DFT results

DFT (PBEsol) predicts that ordered Sn0.75Si0.25O2 (space group C2) has a mean distance from the Sn site to its 4 nearest neighbours of 2.054 Å.

hybrid DFT (HSE06) gives Hf3TiN4 (space group Pm-3m) (on the lattice of Hf3ZrN4) a calculated band gap of 0.00 eV.